| Crystal | System | Functional | Remark | Result |
|---|---|---|---|---|
| α-cristobalite SiO2(101) with 4.9 Cl per nm² | etch step (*O)2SiCl2 + Cl2(g) → (*O)SiCl3 + *OCl (Cl2 breaking the Si-O back bond; once the site has reacted with 1 HCl), 1.63 nm² cell | transition-state theory on HSE06-D3(BJ)//r2SCAN+rVV10 with a ωB97M-V cluster correction | r2SCAN+rVV10 missed its lab check on barriers; a lower path may exist | log10 of the rate of passage through the TS in s⁻¹ per free site from the gas-phase reactant at 1 Torr and 25 °C -48.5; log10 of the rate of passage through the TS in s⁻¹ per free site from the gas-phase reactant at 1 Torr and 250 °C -26.8; log10 of the rate of passage through the TS in s⁻¹ per free site from the gas-phase reactant at 1 Torr and 600 °C -15.2; log10 of the forward rate constant (s⁻¹) at 25 °C, starting from the adsorbed reactant -43.1; log10 of the forward rate constant (s⁻¹) at 250 °C, starting from the adsorbed reactant -19.7; log10 of the forward rate constant (s⁻¹) at 600 °C, starting from the adsorbed reactant -7.3 |
| Ge(111), with one H on each top Ge atom | etch step (*Ge)GeBr3 + HCl(g) → *GeH + GeBr3Cl(g) (HCl breaking the last Ge-Ge back bond), 1.25 nm² cell | transition-state theory on RPBE//r2SCAN+rVV10 | r2SCAN+rVV10 missed its lab check on barriers; a barrierless path may exist | log10 of the rate of passage through the TS in s⁻¹ per free site from the gas-phase reactant at 1 Torr and 25 °C -35.5; log10 of the rate of passage through the TS in s⁻¹ per free site from the gas-phase reactant at 1 Torr and 250 °C -19.0; log10 of the rate of passage through the TS in s⁻¹ per free site from the gas-phase reactant at 1 Torr and 600 °C -10.0 |
| Si(100)-(2×1) passivated with one Br per dimer atom (two per dimer) | etch step (*Si)2(*SiBr)SiBr + H(g) → (*Si)(*SiBr)SiHBr + *Si• (H• breaking the Si-Si back bond), 1.18 nm² cell | transition-state theory on HSE06-D3(BJ)//r2SCAN+rVV10 with a CCSD(T) cluster correction | this method missed its lab check on barriers; semilocal DFT tends to lower or remove radicals' barriers; the saddle may be that of another motion | lg(r/s⁻¹) per free surface site at 25 °C, starting from the gas at a pressure of 1 Torr 4.1; lg(r/s⁻¹) per free surface site at 250 °C, starting from the gas at a pressure of 1 Torr 4.6; lg(r/s⁻¹) per free surface site at 600 °C, starting from the gas at a pressure of 1 Torr 4.9 |
| β-Si3N4(0001) with 6.0 Si-H and 6.0 NH per nm² | etch step (*N)2(*NH)SiH + HF(g) → (*N)2SiHF···*NH2 (HF adding across the Si-N back bond (to *NH)), 1.50 nm² cell | transition-state theory on rev-vdW-DF2//r2SCAN+rVV10 | r2SCAN+rVV10 missed its lab check on barriers | log10 of the rate of passage through the TS in s⁻¹ per free site from the gas-phase reactant at 1 Torr and 25 °C -8.0; log10 of the rate of passage through the TS in s⁻¹ per free site from the gas-phase reactant at 1 Torr and 250 °C -3.6; log10 of the rate of passage through the TS in s⁻¹ per free site from the gas-phase reactant at 1 Torr and 600 °C -1.2; log10 of the forward rate constant (s⁻¹) at 25 °C, starting from the adsorbed reactant -5.4; log10 of the forward rate constant (s⁻¹) at 250 °C, starting from the adsorbed reactant 2.1; log10 of the forward rate constant (s⁻¹) at 600 °C, starting from the adsorbed reactant 6.1 |